First-principles data

Heusler Co2MnGa [Fm-3m]
functional: DFT-r2SCAN
net magnetization: 1.1 μ_B/atom
experiment: saturation moment per atom 1 μB (cubic Heusler)